At the PBE0-D3(BJ)//ωB97X-D3(BJ) level, the gas-phase dissociation BMe2(OiPr) → BMe(OiPr) + CH3 (remark: not checked against measurements) shows a bond dissociation energy (BDE) at 0 K of 4.22 eV.
At the CCSD(T)//ωB97X-D3(BJ) level, the gas-phase dissociation Si(vinyl)F → Si(vinyl) + F (remark: not checked against measurements) shows a bond dissociation energy (BDE) at 0 K of 6.30 eV.